isolated Sc atom on defective free-standing ML 1T-HfSe2 (one V_Se, upper Se sublayer)
functional: RPBE on r2SCAN+rVV10 geometries
remark: the same calculation in r2SCAN+rVV10 missed its lab check; a site away from the opening is lower
adsorption energy at the most stable site, relative to the isolated atom (positive = bound): 3.37 eV
energy at the most stable site relative to an adatom on the pristine sheet: 0.22 eV

Rh [No. 225], pair of substitutional titanium (replacing rhodium) and interstitial carbon atoms, separated by 2.19 Å, 4 host atoms adjacent to both, 5 Rh around C, 108-site supercell
functional: DFT (r2SCAN)
nearest C–Rh separation: 1.93 angstrom

hydroxylated tetragonal SrTiO3(001) (SrO termination, reconstructed) with Sr-Sr bridging OH and lattice OH, after adsorbing 6.6 HF per nm², removal of one surface atom as H2O(g), 1.21 nm² surface cell
functional: r2SCAN+rVV10
remark: not checked against measurements; a rebuilt layer, which a real surface needn't reach; an upper bound
lowest-energy removal cost among the sites examined, any ligands taken off the surface: 0.96 eV

wurtzite AlN with 4.17% Be and 4.17% Sn on the cation sublattice, 0 GPa, one Al44Be2Sn2N48 quasirandom supercell, spatially uniform +P to −P switching through P6_3/mmc
functional: r2SCAN+rVV10
remark: not checked against measurements
ferroelectric switching energy barrier: 246.2 meV per formula unit
energy of the switched state referenced to the as-built state, dopants staying on the same sites: 1.5 meV per formula unit
half the switched polarization along c: 134.8 μC/cm²

a-Ga-Zn-O (cation ratio Ga:Zn = 5:1), O atom (bonded to 3 Ga; 3.57 Å from the defect) at an O vacancy (charge 0; the missing O was bonded to 1 Ga and 2 Zn; nearest metals Ga at 1.5 Å, Zn at 1.6 Å, Zn at 2.5 Å, Ga at 3.2 Å and Ga at 3.5 Å)
functional: DFT (r2SCAN)
remark: such values missed their lab check; a learned potential made the glass
¹⁷O NMR quadrupolar coupling parameter C_Q: 5.56 MHz
asymmetry parameter η of the electric field gradient tensor: 0.50

α-cristobalite SiO2(101) with 4.9 OCH3 per nm², etch step (*O)3Si(OCH3) + HF(g) + NH3(g) → (*O)3SiF + CH3OH(g) + NH3(g) (HF replacing OCH3, with NH3 as the proton's relay), 1.63 nm² cell
functional: r2SCAN+rVV10
equilibrium length of the product's new Si-F bond: 1.58 angstrom

amorphous In-Ga-Zn oxide (In:Ga:Zn = 1:1:4), O atom (bonded to 1 In, 1 Ga and 2 Zn; 2.72 Å from the defect) at an O vacancy holding one H (charge -1; as H on metal; the missing O was bonded to 1 Ga and 2 Zn; nearest metals Ga at 1.6 Å, Zn at 1.7 Å, Zn at 2.3 Å, Zn at 3.1 Å and Zn at 3.2 Å)
functional: DFT (r2SCAN)
remark: such values missed their lab check; a learned potential made the glass; metals trap two of the electrons, and in HSE06 such forms are almost never as stable as charge +1
¹⁷O NMR quadrupolar coupling parameter C_Q: 2.24 MHz
asymmetry parameter η of the electric field gradient tensor: 0.55

2D heterojunction of monolayer WS2 and polar α-In2Se3-structured monolayer Al2Se3, 2×2/√3×√3 stacking, 30° rotation, mismatch taken up by the polar layer, its sixfold-coordinated side facing WS2 and its dipole pointing away
functional: optB86b-vdW
remark: not checked against measurements; sensitive to the choice of valence shells
binding energy per area between adjacent layers: 19.33 meV/Å^2
interlayer distance between facing atomic planes: 3.410 angstrom

theta-Al2O3, Ga_{Al}–Hf_{Al} center, charge 0, spin 1/2, on the Al site with 4 O at a mean 1.77 Å and the Al site with 6 O at a mean 1.93 Å, about C1 symmetry, nucleus: Al with 6 O at 1.80 to 2.01 Å, 4.42 Å from the atom with the most spin
functional: hybrid DFT (HSE06)
remark: this charge is never the stable one; the isotropic part lacks core polarization
²⁷Al Fermi contact coupling A_iso: 33.0 MHz
b(²⁷Al) = (A∥ − A_iso)/2: 1.80 MHz

Au [Fm-3m], In on Au's site next to a vacancy of Au, in the lowest form on its migration path
functional: DFT (r2SCAN)
remark: a rival form or path lies close; the same calculation in PBEsol missed its lab check
V_rel: -4.5 Å³

MgO [No. 225], B_{Mg}–B_{Mg} center, charge -1, spin 1/2, about C2v symmetry, nucleus: O with 5 Mg at 1.91 to 2.06 Å, 2.54 Å from the atom with the most spin, mean of 2 alike
functional: r2SCAN on HSE06 geometries
remark: in a test radical the isotropic part was over 25% off the all-electron value
a_iso(¹⁷O): -107 MHz
axial component of the ¹⁷O hyperfine tensor, (A∥ − A_iso)/2: -12.8 MHz

Cu(hfac)(cod)* → Cu(cyclo[CCH2CH2CHCHCH2CH2CH])(hfac)* + H* on the Al-terminated θ-CuAl2(001) surface with 3.8 CH3 nm⁻² preadsorbed, 1.83 nm² cell, cod: 1,5-cyclooctadiene, hfac: hexafluoroacetylacetonate
functional: harmonic transition-state theory on RPBE//rev-vdW-DF2
remark: the surface itself rearranges; a bond is so stretched that an adsorbate may be little more than its pieces; an adsorbed state may be short-lived; it may split as it lands; the search may have missed a lower arrangement of the layer; the barrier may be too low, as DFT didn't follow the whole path; may be too fast, as any rise to the separated fragments isn't counted
log10 of the forward rate constant in s⁻¹ at 200 °C: -3.3
log10 of the forward rate constant in s⁻¹ at 300 °C: -0.6
log10 of the forward rate constant in s⁻¹ at 400 °C: 1.4